Task: estimate the transition-state theory on r2SCAN+rVV10 (no better than guessing on published processes) result for the initial uptake of bis(cyclopentadienyl)dimethylhafnium with no inhibitor on clean Cu(111) vs. amorphous TiO₂ with 4.1 OH/nm² (precursor pressure of 10 Pa) (remark: this method missed its lab check on sticking probabilities; first steps on ideal surfaces, not a film's selectivity; one patch of a glass that a learned potential made; the limits are for a further step that takes 1 s or no time; this approach missed its lab check on selectivity; uptake on Cu(111) may be too high).
Answer: lower bound on the base-10 logarithm of the uptake rate on Cu(111) relative to TiO₂ at 150 °C -6.3, lower bound on the base-10 logarithm of the uptake rate on Cu(111) relative to TiO₂ at 250 °C -5.9, lower bound on the base-10 logarithm of the uptake rate on Cu(111) relative to TiO₂ at 350 °C -5.2, upper bound on log10 of the uptake-rate ratio, Cu(111) to TiO₂, at 150 °C -2.3 and upper bound on log10 of the uptake-rate ratio, Cu(111) to TiO₂, at 250 °C -2.9